low-cristobalite SiO2(101) (single-silanol coverage: 4.9 nm⁻²), band of the Si-O stretch of OH bonded to Si (mixed with the motion of the slab's own bonds; the higher in wavenumber of 2 such; 2 modes per cell) at the reacting site after the step O-H* + SiMe3(NC4H8) → O-SiMe2(NC4H8)* + CH4, computational cell 1.6 nm² in area | rev-vdW-DF2 (remark: the product may have lower forms) | mean internuclear distance r of the bonds taking part in the stretch 1.631 angstrom